| Compound | Symmetry | Method | Result |
|---|---|---|---|
| C14H15FN2O2S | P-1 | r2SCAN+rVV10 | mean Bader charge (C) 0.29 e; mean Bader charge (H) 0.11 e; mean Bader charge (O) -1.20 e; mean Bader charge (N) -1.30 e; mean Bader charge (S) -0.07 e; mean Bader charge (F) -0.70 e |
| Zr3InB | Pm-3m | r2SCAN meta-GGA | reflectance (450 nm) 64 %; reflectance (550 nm) 51 %; reflectance (633 nm) 48 %; reflectance (650 nm) 48 % |
| Ir9Sc2Y | R-3m | r2SCAN meta-GGA | nearest neighbours (Ir–Ir) 2.59 Å; nearest neighbours (Sc–Ir) 2.97 Å; nearest neighbours (Y–Ir) 3.01 Å |
| CrCuFeO4 | P4122 | r2SCAN+U | calculated least direct gap 0.51 eV |